When Fe [Fm-3m] (-0.8% biaxial strain in the (001) plane) is calculated with PBEsol (remark: doubtful), the density is 9.495 g/cm³, the mean distance to the nearest neighbour is 2.387 Å, the shortest distance from Fe to its first shell of neighbours is 2.387 Å, the longest distance from Fe to its first shell of neighbours is 2.406 Å and the strain normal to the (001) plane is 0.805 %. In the lab, unstrained Fe (Im-3m) shows a density of 7.86 g/cm³ (pure).
We ran LDA on dhcp aluminum (starting from the P63/mmc structure) and found that its bulk modulus is 83 GPa. In experiments on Al (Fm-3m), the bulk modulus is 75 GPa (293 K).
When AsSb3 [R-3m, #166] ((0001) plane strained biaxially by -1.5%) is calculated with LDA, the computed band gap is 0.0 eV.
When MoS4Ti [P-6m2, #187] (under 0.5 GPa) is calculated with optB88-vdW, the density of states at the Fermi level is 0.201 states/eV per atom.
When Cd6S3SeTe2 [Pmm2, #25] is calculated with PBEsol, the density is 5.406 g/cm³, the mean distance to the nearest neighbour is 2.605 Å, the lattice constant a is 4.326 Å, the lattice constant b is 4.327 Å, the lattice constant c is 18.13 Å and the mean distance from the Cd site to its 4 nearest neighbours is 2.642 Å.
We ran PBE on Sc7InN8 [C2/m] and found that its lattice constant a is 11.12 Å, its lattice constant b is 6.415 Å, its lattice constant c is 5.558 Å, its density is 4.814 g/cm³, its mean distance to the nearest neighbour is 2.235 Å and its β of the conventional cell is 109.5 °.
When ordered AlSe0.75S0.25 [P3m1, #156] (-1% uniaxial strain parallel to [11-20]) is calculated with PBE+D3(BJ), the volume is 24 Å³ per atom.
When CoFe4Ni [Amm2, #38] is calculated with MEAM (force field), the shear modulus (Hill average) is 66.38 GPa and the Young's modulus (Hill average) is 178.3 GPa.